{"formula": "Heusler TiCo2Sn", "sg": "Fm-3m", "case": "(110) surface, 8.5 Å film", "xc": "PBE", "computed band gap [eV]": 0.00}
{"formula": "Al3GaP3As", "sg": "#38", "xc": "LDA", "volume [Å³/atom]": 20.6}
{"formula": "ZrSn2S6", "case": "P_S (next to 1 Sn and 2 Zr) in a sheet, 16.7% P doping", "xc": "r²SCAN", "work function [eV]": 6.58}
{"formula": "Ta2NbGe6", "sg": "#21", "xc": "r²SCAN", "density of states within about 0.4 eV of the Fermi level [states/eV per atom]": 0.316, "energy of mixing from TaGe2 and NbGe2 in the P6222 structure [meV/atom]": -1.130}
{"formula": "InGaSb2", "sg": "#156", "case": "(11-20) surface plane, 6.8 Å thick film", "xc": "r2SCAN+D4", "remark": "doubtful: it includes the strain energy of another functional's geometry", "surface energy [J/m2]": 0.51}
{"formula": "tantalum disulphide (TaS2)", "case": "Cl_S in a sheet, 1/24 substitution", "xc": "PBE", "remark": "doubtful: it includes the strain energy of another functional's geometry", "substitution energy [eV]": -0.45}
{"formula": "chalcostibite-type copper antimony diselenide", "case": "(010) surface plane, 6.1 Å thick film", "xc": "PET-MAD-S 1.6 (machine-learned potential)", "surface energy [J/m2]": 0.32}
{"formula": "RuCoSi2", "sg": "#123", "case": "(110) surface plane, 8.2 Å thick film", "xc": "LDA", "remark": "doubtful: it includes the strain energy of another functional's geometry", "surface energy [J/m2]": 1.56}
{"formula": "Au3NbSe2S2", "sg": "#35", "xc": "PBE", "remark": "doubtful", "static permittivity": 8.5}
{"formula": "magnesium germanium nitride (MgGeN2)", "sg": "#156", "xc": "PET-MAD-S 1.6 (machine-learned potential)", "lowest optical phonon at the zone centre (negative if imaginary) [cm⁻¹]": 172.2}
{"formula": "Co2TiSnO6", "sg": "#146", "xc": "PET-OMat-S (machine-learned potential)", "volume [Å³/atom]": 11.2}
{"formula": "SnO", "sg": "Pmn21", "case": "sheet, 3 layers", "xc": "r2SCAN+rVV10", "ionization energy [eV]": 5.32, "expt.": "SnO (P4/nmm): ionisation energy 4.65 eV (film, p-type, measured in air, photoelectron spectroscopy in air)"}